First-principles data

A Zn atom (bonded to 4 O; 2.64 Å from the defect) at interstitial H (charge -1; as a hydroxyl; nearest metals Zn at 2.6 Å, Zn at 2.7 Å, In at 2.7 Å, In at 2.9 Å and Zn at 3.4 Å) in InGaZnO$_4$ in the amorphous phase was studied in HSE06 on r2SCAN geometries (remark: such values missed their lab check; a learned potential made the glass; it may ionize in a larger cell; metals trap two of the electrons, and in HSE06 such forms are almost never as stable as charge +1), where its nuclear quadrupole coupling constant C_Q of ⁶⁷Zn equals -20.3 MHz.